{"compound": "ScTaFe₂", "space_group": "Fm3̄m, No. 225", "method": "DFT-r2SCAN", "mean Bader charge (Sc) [e]": 1.45, "mean Bader charge (Ta) [e]": 0.60, "mean Bader charge (Fe) [e]": -1.02}